r2SCAN predicts that Ta2O3(TeO3)2 (P2_1/c, monoclinic) has an electron effective mass for density of states calculations of 3.6 m0, an electron effective density of states (Nc) at 300 K of 1.7e+20 cm^-3, an energy difference between the first and second conduction bands of 0.00 eV, an effective mass of holes of 9.9 m0, a valence-band density-of-states effective mass of 14 m0 and a valence-band effective DOS at 300 K of 1.3e+21 cm^-3.

r2SCAN predicts that SrRh2SiP (I4mm, tetragonal) has a Sr-4d N(EF) per eV per Sr atom of 0.37, a Rh-4d N(EF) per eV per Rh atom of 0.62, a Si-3p N(EF) per eV per Si atom of 0.21 and a P-3p N(EF) per eV per P atom of 0.41.

r2SCAN predicts that Ta5Mo4Au (P4/mmm, tetragonal) has a plasma energy of 4.48 eV, an rms band velocity at the Fermi level of 3.78 ×10⁵ m/s, an electrical resistivity times electron MFP of 11.1 ×10⁻¹⁶ Ω m², a smallest intraband plasma frequency of 3.82 eV, a highest plasma frequency ωp in any direction of 4.77 eV and a product of resistivity and electron mean free path along the most favourable axis of 9.42 ×10⁻¹⁶ Ω m².

r2SCAN predicts that Ti2FeCoRh2Al2 (P-4m2, tetragonal) has a calculated band gap of 0.00 eV.

r2SCAN predicts that Nb5GaSn2 (I4/mcm) has an elastic shear modulus of 84.4 GPa, an E-modulus of 217 GPa, a Poisson's ratio of 0.29, a mass density of 8.73 g/cc, a bulk modulus of elasticity of 168 GPa and a universal elastic anisotropy (AU) of 0.21.

HSE06 predicts that clinopyroxene LiGe2VO6 has a calculated lowest direct bandgap of 3.32 eV.

r2SCAN gives Sc6Ir5Ge (Immm, orthorhombic) a formation energy per atom of -1.02 eV/atom.

r2SCAN predicts that Mg3PdZn2 (P4/mmm, tetragonal) has an absolute value of eQV_zz/h at the zinc nucleus of 1.91 MHz and a highest nuclear quadrupole resonance frequency of zinc of 0.574 MHz.